| crystal | symmetry | case | functional | calculated band gap [eV] |
|---|---|---|---|---|
| Y3Au3Sb4 | I-43d | +2.4% biaxial strain in the (001) plane | HSE06@PBE | 0.89 |